Simulation summary

formula, symmetry, case, theory, result
β-F4Hf, -, -, DFT (r2SCAN), "rms displacement of Hf along the a axis at 298 K 0.051 angstrom; RMS atomic displacement (Hf, b axis, 298 K) 0.050 angstrom; Hf c-axis RMS displacement at 298 K 0.051 angstrom; rms displacement of F along the a axis at 298 K 0.102 angstrom; RMS atomic displacement (F, b axis, 298 K) 0.099 angstrom; F c-axis RMS displacement at 298 K 0.098 angstrom"
orthorhombic O3PbZr, No. 38, electrons, HSE06 with spin–orbit coupling, 300 K Seebeck coefficient when doped to 1e+18 carriers per cubic centimeter -438 μV/K; 300 K Seebeck coefficient when doped to 1e+19 carriers per cubic centimeter -244 μV/K; 300 K Seebeck coefficient when doped to 1e+20 carriers per cubic centimeter -84 μV/K; 300 K Seebeck coefficient when doped to 1e+21 carriers per cubic centimeter -22 μV/K